Task: estimate the r2SCAN meta-GGA result for Co3Zn (R-3m, no. 166).
Answer: longitudinal speed of sound in a polycrystal 5.725 km/s, transverse speed of sound in a polycrystal 3.029 km/s and elastic Debye temperature 447.9 K

Task: estimate the PET-MAD-S 1.6 (machine-learned potential) result for Ba2Sc2Au2Te5Se (Pm, no. 6).
Answer: shear modulus (Hill average) 19.75 GPa, Young's modulus (Hill average) 50.55 GPa, highest zone-centre vibration of the computed cell 234.7 cm⁻¹, energy of mixing from BaScAuTe3 and BaScAuSe3 in the P21/m structure 6.097 meV/atom, Poisson's ratio (Hill average) 0.279 and longitudinal speed of sound in a polycrystal 3.105 km/s

Task: estimate the DFT-LDA result for a sheet of WSTe (R3m) (1 layer) (remark: doubtful).
Answer: ionization potential 5.90 eV

Task: estimate the r2SCAN meta-GGA result for Sc2Rh4Ag2B (I4/mmm, no. 139).
Answer: elastic constant C33 247.4 GPa, elastic constant C44 56.74 GPa, Poisson's ratio (Hill average) 0.335, longitudinal speed of sound in a polycrystal 5.295 km/s, transverse speed of sound in a polycrystal 2.638 km/s and elastic Debye temperature 358.5 K

Q: What does vdW-DF3-opt2 give for a (100) slab of LaRhPdGa2 (P4/nmm, no. 129) (8.7 Å thick)?
A: The density of states within about 0.2 eV of the Fermi level is 0.765 states/eV per atom.

Q: What does HSE03+SOC give for a (10-10) slab of Zr2Ni4GaSb (P-3m1, no. 164) (7.1 Å thick)?
A: The work function is 3.72 eV.

Task: estimate the r²SCAN-L result for PdRhSe3 (R-3, no. 148).
Answer: density of states within about 0.4 eV of the Fermi level 0.556 states/eV per atom

Q: What does PBEsol+D3(BJ) give for a thin film exposing the (100) face of CsAgBr2 (approximately 10 Å thick, with Li on the outermost Ag sites)?
A: The calculated smallest direct gap is 3.398 eV.

Q: What does GGA-PBEsol give for a thin film exposing the (10-10) face of MgYTl (around 13 Å in thickness)?
A: The work function is 3.43 eV.

Q: What does HSE06+D3 give for a nanosheet of ZnPS3 (P-1, no. 2) (thickness of 2 layers)?
A: The calculated smallest direct gap is 4.215 eV.

Q: What does GGA-PBEsol give for neutral Mg_Pt in Mg3Pt3Al2 (P6_3/mcm, no. 193) (32-site supercell, all Δμ = 0 relative to the elemental phases)?
A: The defect formation energy is 1.82 eV.

Task: estimate the HSE06 hybrid DFT result for a (100) slab of InGa3Al2As6 (C2, no. 5) (18.2 Å thick).
Answer: mean distance to the nearest neighbour 2.463 Å, distance between the film's outermost nuclei 17.00 Å and shortest distance between two atoms 2.424 Å

Task: estimate the MACE-MPA-0 (machine-learned potential) result for a (10-10) slab of Sc4RhPd2Ga (R-3m, no. 166) (4.0 Å thick).
Answer: surface energy 1.29 J/m²

Q: What does N12-SX give for Bi_In (site 1 of 2) in In3Te4 (R-3m, no. 166) (1 of 12 replaced)?
A: The density of states within about 0.4 eV of the Fermi level is 0.233 states/eV per atom.

Task: estimate the HSE12s+SOC result for neutral O_i in K4Ta3BiO12 (Im-3m, no. 229) (simulation box of 40 atoms).
Answer: calculated widest gap near the Fermi level 2.386 eV and calculated gap between filled and empty levels 2.386 eV

Task: estimate the r2SCAN meta-GGA result for Fe14CoNi (Cmmm).
Answer: density of states within about 0.4 eV of the Fermi level 0.575 states/eV per atom, spin polarisation near the Fermi level -53.09 % and largest spin moment on one atom 2.936 μB

Q: What does r2SCAN meta-GGA give for Zr substituting for Hf in Hf3VC4 (Pm-3m) (1 in 12)?
A: The lattice constant a is 4.544 Å, the mean distance from the doped site to its 6 nearest neighbours is 2.285 Å and the change in volume per atom is 0.316 %.

Task: estimate the PET-OMat-S (machine-learned potential) result for Cu3HgCo4S8 (R-3m, no. 166).
Answer: energy of formation -0.29 eV per atom

Task: estimate the r²SCAN+D3(BJ) result for Na substituting for Zn in LiNbO3-type ZnGeO3 (R3c) (1 in 8) (remark: doubtful: the moment doesn't fit the electron count, so bands are partly filled on this k-mesh).
Answer: net spin moment of the cell 0.833 μB and largest spin moment on one atom 0.058 μB

Task: estimate the r2SCAN meta-GGA result for Ru_W in WAs2 (C2/m, no. 12) (1 of 12 replaced).
Answer: substitution energy -0.20 eV

Task: estimate the TASK result for Pb_V in YVO4 (C2/c, no. 15) (1 of 4 replaced).
Answer: net spin moment of the cell 1 μB and largest spin moment on one atom 0.184 μB

Q: What does r²SCAN+D3(BJ) give for Bi substituting for Nb (site 2 of 2) in SnNb2MoS8 (P3m1) (1 in 6) (remark: doubtful)?
A: The net spin moment of the cell is 2.231 μB.

Task: estimate the PET-OMat-S+D3(BJ) (machine-learned potential) result for Zr2PtS6 (C2/m, no. 12).
Answer: volume 20.9 Å³ per atom

Task: estimate the r2SCAN meta-GGA result for Fe substituting for Ti (8-fold site) in Ti5Ge3 (P63/mcm) (1 in 20).
Answer: substitution energy 1.24 eV